| compound | space group | functional | calculated widest gap near the Fermi level [eV] | calculated gap between filled and empty levels [eV] |
|---|---|---|---|---|
| Hf5N8Si | #216 | PBEsol | 0.973 | 0.973 |
| Ge3N4 (trigermanium tetranitride) | #220 | PBEsol | 1.879 | 1.879 |